Simulation summary

clean Ru(0001) surface, reaction Hf(OtBu)4 → C16H35HfO4* + H* (by C-H scission; Hf(OtBu)4 = tetrakis(tert-butoxo)hafnium) at a full inhibitor layer of butanethiol (bound by BuSH → C4H9S* + ½ H2; 5.7 per nm²), 1.57 nm² supercell, gas pressure 10 Pa; transition-state theory on rev-vdW-DF2//r²SCAN+rVV10 (remark: not checked against measurements; from a constrained structure, not a true saddle; the inhibitors move aside, over an unknown barrier; with estimated vibrations); Arrhenius activation energy of the reaction from the adsorbed state (250 °C) 4.91 eV; log10 of the rate constant of the reaction from the adsorbed state in s⁻¹ (250 °C) -35.9; log10 of the reaction probability per collision (250 °C) -51.5
the reaction Rh(C2H4)2(Cp)* → Rh(C2H4)(Cp)* + C2H4* on Rh(111) precovered with 10.2 O per nm², 1.57 nm² cell; RPBE//rev-vdW-DF2 (remark: any barrier to entering the layer is left out); energy of the transition state relative to the gas-phase reactant 0.94 eV
Si(110), with one H on each top Si atom, after adsorbing 4.8 HCl per nm², 1.25 nm² cell; r²SCAN+rVV10 (remark: a rebuilt layer, which a real surface needn't reach); mean Bader charge (added H bonded to 1 Si) -0.67 e; mean H-Si bond length (added H bonded to 1 Si) 1.487 Å
a-InGaZnO4 with interstitial O, site where it relaxes to a peroxide ion in the 0 charge state, with one O coordinated to In at 2.16 and 2.40 Å and the other to Ga at 1.86 Å and In at 2.24 Å; HSE06 (relaxed in HSE06) (remark: a learned potential made the glass; not checked against measurements, and a related check on crystals missed; one site in one model); transition level below conduction band (0/-1) 1.04 eV; transition level below conduction band (-1/-2) 1.57 eV; transition level above valence band (0/-2) 1.09 eV; transition level above valence band (0/-1) 1.36 eV; transition level above valence band (-1/-2) 0.82 eV
clean TiN(100), ordered monolayer of the carboxylic acid C7H6O2 (R-COOH → RCOO* + ½ H2, R = phenyl), surface density 3.2 molecules per nm², 2 in each cell; rev-vdW-DF2; mean number of bonds to the surface 2 per molecule; mean bond length from the molecule's O to the surface's Ti 2.07 Å
Σ17 (530)[001] symmetric tilt grain boundary in C11b WSi2; RPBE (remark: not checked against measurements); work of separation 2.93 J/m²
gaseous Se(OH)(OEt)⁺, doublet, cation of: ethoxo(hydroxo)selenium; ωB97X-D3(BJ); Hirshfeld charge on the Se atom 0.72 e; Hirshfeld charge on the hydroxo ligand 0.08 e; Hirshfeld charge on the ethoxo ligand 0.20 e; Hirshfeld spin population on the Se atom 0.65; Hirshfeld spin population on the hydroxo ligand 0.13; Hirshfeld spin population on the ethoxo ligand 0.21
gas-phase dissociative electron attachment e⁻ + Cu(acac)(CNMe) → Cu(CNMe) + acac⁻, CNMe: methyl isocyanide, acac: acetylacetonato; ωB97M-V//ωB97X-D3(BJ) (remark: not checked against measurements); thermochemical threshold energy at 0 K 1.70 eV
gas-phase DI channel e⁻ + GaF2(NH2) → 2e⁻ + GaF(NH2)⁺ + F; B2GP-PLYP-D3(BJ)//ωB97X-D3(BJ) (remark: not checked against measurements); thermochemical threshold energy at 0 K 13.26 eV
amorphous Al2O3 with 7.2 OH per 100 Å² of surface, HfCl4 adsorbed on a full inhibitor layer of aniline (bound by aniline + OH* → C6H6N* + H2O; 4.5 per nm²), less one molecule per cell,, 1.11 nm² supercell, gas pressure 10 Pa; transition-state theory on HSE06-D3(BJ)//r²SCAN+rVV10 (remark: not checked against measurements; one patch of a glass that a learned potential made; the slab has a lower form; with estimated vibrations); log10 of the equilibrium fractional coverage by the intact molecule, ignoring reactions (250 °C) 0.0
amorphous In-Zn oxide (In:Zn = 2:1), Zn atom (bonded to 4 O at 1.96 to 2.05 Å), defect-free, quenched sample 2; LAK on r²SCAN geometries (remark: such values missed their lab check; a learned potential made the glass); quadrupole coupling C_Q of ⁶⁷Zn 9.2 MHz
polar orthorhombic HfO2 [Pca21], Ta_Hf center, total spin moment of 1 μB in the 0 charge state and 2 μB in the -1 charge state; r²SCAN + one-dimensional multiphonon theory with HSE06 coupling (remark: such values missed their lab check badly, and real capture can be far faster); direct multiphonon capture cross-section at 300 K (electron capture at charge 0) 6e-15 cm²
wurtzite GaN [P63mc], vacancy on N's site, charge +1, no free-carrier scattering, 1e20 defects/cm³; HSE06 (partly with r²SCAN force constants) + T-matrix and Boltzmann transport (remark: the same calculation in r2SCAN missed its lab check on dopants that give free carriers; the defect's scattering is probably a little low; a lower structure may have been missed; this charge state may not be the stable one); lattice thermal conductivity at 300 K (perpendicular to c) 100 W/(m K); lattice thermal conductivity at 300 K (along c) 93.3 W/(m K)
zinc-blende SiGe, Mn_Si center, ordered compound, not a random alloy, M_tot(q = -1) = 4 μB, M_tot(q = -2) = 5 μB; HSE06 (remark: such values missed their lab check); relaxation energy (charge -1, from the geometry of charge -2) 0.08 eV; Huang Rhys factor (charge -1, from the geometry of charge -2) 5.4; effective phonon energy (charge -1, along the -1/-2 configuration coordinate) 15 meV; relaxation energy (charge -2, from the geometry of charge -1) 0.09 eV; Huang Rhys factor (charge -2, from the geometry of charge -1) 6.1; effective phonon energy (charge -2, along the -1/-2 configuration coordinate) 15 meV
RuAl [Pm-3m], V_Al at the (110) APB, R = 1/2[1-11], after in-plane sliding away from the ideal structure; RPBE on r²SCAN geometries (remark: not checked against measurements; the reference site may not be converged); segregation energy (on the site nearest the fault plane, negative if bound) -0.954 eV
vapor-phase ligand metathesis of SiH2Cl2 with Al(C2H5)3 giving SiHCl2CH2CH3 and AlH(C2H5)2; PBE0-D3(BJ)//ωB97X-D3(BJ) (remark: not checked against measurements); reaction enthalpy at 298 K -25.0 kJ/mol
Zn(C2H5)2_ads + MoO2I2_ads → Zn(C2H5)2I_ads + MoO2I_ads over Mo(110); optB88-vdW//rev-vdW-DF2 (remark: the same calculation in rev-vdW-DF2 missed its lab check; only an estimate, as no saddle converged; a reactant or product has no intact minimum); activation barrier from the separately adsorbed reactants 1.05 eV
dissociation of adsorbed RhI2 into adsorbed RhI and an adsorbed I atom on Si-terminated MnP-type RhSi(011) (axes b < a < c); rev-vdW-DF2 (remark: this method missed its lab check); activation barrier from the adsorbed reactant 0.39 eV
free-standing (100) slab of monoclinic (P21/c) ZrO2 with 6 cation layers, H2O coverage of 2 per 28 Å² on each side; HSE06 on r²SCAN+rVV10 geometries (remark: the same calculation in r2SCAN+rVV10 missed its lab check); surface energy (mean of both faces, relative to the crystal and free H2O at 0 K) 0.0 J/m2; energy change from the bare film (per H2O taken up, negative if favorable) -1.423 eV
reactant complex of the gas-phase ligand exchange Rh(acac)(cod) + Al(CH3)3 → Rh(CH3)(cod) + Al(acac)(CH3)2, singlet; acac: acetylacetonate, cod: 1,5-cyclooctadiene; ωB97X-D3(BJ); Al-O distance (bond that the reaction forms) 1.98 Å; Al-O Mayer bond order (bond that the reaction forms) 0.40
supported Ir_4 cluster on a single layer of WS2, lowest-energy structure found, unreacted with the surface; rev-vdW-DF2 (remark: the same calculation in r2SCAN+rVV10 missed its lab check; rests on an intact structure that is metastable against reacting with the surface); energy to split into adsorbed clusters of 2 and 2 atoms 4.16 eV
Sn(OtBu)4 adsorbed on bare Cu(111), coverage 0.67 per nm², reacted: split into SnC12H27O3 (on Cu) and C4H9O (on Cu), 1 Sn-O bond opened; r²SCAN+rVV10 (remark: this method missed its lab check; other products may be lower); reactive adsorption energy from the gas (negative if exothermic) -3.41 eV
Ir [Fm-3m], random substitution of iridium by aluminum, c = 2.9/100 per lattice site, no phonons, direction-averaged; PBEsol + Kubo-Greenwood (remark: not checked against measurements; spin-orbit coupling, which is left out, would probably raise it); residual resistivity 11.2 μΩ cm; residual resistivity per defect concentration 3.9 μΩ cm per % of sites
SiClF3 adsorbed on Si/Ti-terminated C54-TiSi2(131) (axes a < b < c); rev-vdW-DF2; zero-point energy change on adsorption 0.02 eV; net Bader charge on the adsorbate -0.07 e; work function change on adsorption (one adsorbate per 1.11 nm²) -0.34 eV; highest harmonic wavenumber of the adsorbate 972 cm-1